r2SCAN gives the point defect Co_{Ge} in FeGe2 (I4/mcm) (substituted fraction x = 1/16) a density of states within about 0.4 eV of the Fermi level of 0.432 states/eV per atom, a spin polarisation near the Fermi level of -17.79 %, a net spin moment of the cell of 15.95 μB and a largest spin moment on one atom of 2.103 μB.
r2SCAN+rVV10 predicts that a 2D form of NbW2S3Te3 (Cm) (3 ML) has a cleavage energy of 0.36 J/m2.
SevenNet-l3i5 (machine-learned potential) predicts that the point defect Nb_{Sc} in Sc2Hf2Co3 (R-3m) (substituted fraction x = 1/8) has a substitution energy of 0.56 eV.
MACE-MPA-0 (machine-learned potential) predicts that Hf6PtP2 (P-62m) has an elastic constant C44 of 86.38 GPa, a Poisson's ratio (Hill average) of 0.320, a longitudinal speed of sound in a polycrystal of 4.216 km/s, a transverse speed of sound in a polycrystal of 2.169 km/s and an elastic Debye temperature of 273.0 K.
r2SCAN gives ordered Ba0.5Sr0.5Au2 (11-20) (P6/mmm) (slab thickness = 4.8 Å) (remark: doubtful) a work function of 4.19 eV.
optB86b-vdW predicts that V2Ru2Ga (001) (Cmcm) (slab thickness = 8.3 Å) (remark: doubtful: it includes the strain energy of another functional's geometry) has a surface energy of 2.63 J/m2.
MS-PBEl gives a sheet of WMoS4 (Pc) (1 layer) a hole mass (harmonic mean over directions) of 0.458 m_e.
PBEsol gives MnFe2C (P21/c) a net moment of 0.06 μB/atom.
PBEsol gives the point defect Al_{Ga} (11-fold site) in CoGa2 (P21/m) (substituted fraction x = 1/24) a substitution energy of -0.31 eV.
HSE06 predicts that LaPb (001) (I41/amd) (slab thickness = 11.0 Å) has a work function of 2.93 eV.
DD-r2SCANH gives the point defect I_{Br} (5-fold site) in Li2MgBr4 (Cmmm) (12.5% I substitution) a calculated widest gap near the Fermi level of 6.772 eV and a calculated gap between filled and empty levels of 6.772 eV.
optPBE-vdW gives the point defect Sr_{Cs} (5-fold site) in Cs3MnO3 (P1) (substituted fraction x = 1/12) a net spin moment of the cell of 1 μB and a largest spin moment on one atom of 3.319 μB.
PET-MAD-S 1.6 (machine-learned potential) gives the point defect Pd_{Te}^{×} (next to 3 Pd) in ZrPdTe4 (P-3m1) (24-atom supercell, referenced to the pure elements) (remark: doubtful: it includes the strain energy of another functional's geometry) a defect formation energy of 1.39 eV.
r2SCAN+rVV10 gives the (010) surface of Fe2P2O7 (C2/m) (4.0 Å film) an ionization energy of 4.71 eV.
optPBE-vdW predicts that VPd5 (100) (Cmmm) (slab thickness = 5.8 Å) has a net moment of 0.20 μB/atom.
PBEsol predicts that the point defect Sn_{Sb} in BaSrSbI (R3m) (substituted fraction x = 1/7) has a net spin moment of the cell of 1 μB and a largest spin moment on one atom of 0.167 μB.